Calculated properties

[PBEsol ΔSCF on r²SCAN+rVV10 geometries] α-cristobalite SiO2(101) with 4.9 Q³ silanols/nm², surface O atom (bonded to Si, and to Hf of the adsorbate; 0.3 Å below the adsorbate-free surface's top heavy atom) beside the adsorbed product of the step O-HfCl3* + O → O-HfOCl2* + Cl (earlier: HfCl4 binds at O-H and loses Cl as HCl), coverage 0.61 per nm² (remark: its lab check passed, but had no case like this; the product may have lower forms): core-level O 1s binding energy (from the vacuum level of the adsorbate-free surface, calibrated to one measured line) = 537.41 eV, core-level O 1s binding-energy shift (relative to the substrate's own line) = -0.53 eV
[HSE06 ΔSCF] SiO2/4H-SiC (polar faces), C atom (bonded to 1 C at 1.29 Å and 3 Si at 1.95 to 2.04 Å; bonded to the added C; 3.4 Å into the 4H-SiC from the interface at the C face (000-1) of 4H-SiC) at interstitial C (charge +2; 2.3 Å into the 4H-SiC from the interface at the C face (000-1) of 4H-SiC) in a stack (remark: atoms' shifts narrowly missed their lab check; one small model of the interface): core-level C 1s binding-energy shift (relative to the mean line inside the 4H-SiC without the defect) = 3.01 eV